Simulation summary

RbNa$_{2}$LiI$_{4}$ [Cmcm] by r2SCAN+rVV10 => mean Bader basin volume (Rb) 30.1 Å³, mean Bader basin volume (Na) 10.4 Å³, mean Bader basin volume (Li) 4.0 Å³, mean Bader basin volume (I) 57.8 Å³
SrY$_{2}$Si$_{3}$O$_{10}$ [P2$_{1}$/m] by r²SCAN => mean Bader basin volume (Sr) 18.5 Å³, mean Bader basin volume (Y) 12.6 Å³, mean Bader basin volume (Si) 2.8 Å³, mean Bader basin volume (O) 15.9 Å³
TbCuS$_{2}$ [P2$_{1}$/c] by r²SCAN => mean Bader basin volume (Tb) 15.7 Å³, mean Bader basin volume (Cu) 12.4 Å³, mean Bader basin volume (S) 23.2 Å³
SrAu$_{4}$Ga$_{4}$ [P4$_{2}$/nmc] by r²SCAN => mean Bader basin volume (Sr) 20.1 Å³, mean Bader basin volume (Au) 25.0 Å³, mean Bader basin volume (Ga) 15.5 Å³
ScPd$_{5}$Cu$_{2}$ [Pbam] by r²SCAN => mean Bader basin volume (Sc) 9.5 Å³, mean Bader basin volume (Pd) 16.6 Å³, mean Bader basin volume (Cu) 12.1 Å³
Y$_{4}$Sb$_{2}$AsS [P2/m] by r2SCAN+rVV10 => mean Bader basin volume (Y) 16.1 Å³, mean Bader basin volume (Sb) 39.6 Å³, mean Bader basin volume (As) 34.2 Å³, mean Bader basin volume (S) 30.1 Å³
Cs3LiPu2Br9 [P-3m1] by r2SCAN+U => mean Bader basin volume (Cs) 42.6 Å³, mean Bader basin volume (Li) 4.0 Å³, mean Bader basin volume (Pu) 22.6 Å³, mean Bader basin volume (Br) 42.4 Å³
ZnCr$_{2}$O$_{6}$ [C2/m] by r2SCAN+U => mean Bader basin volume (Zn) 9.3 Å³, mean Bader basin volume (Cr) 7.2 Å³, mean Bader basin volume (O) 14.4 Å³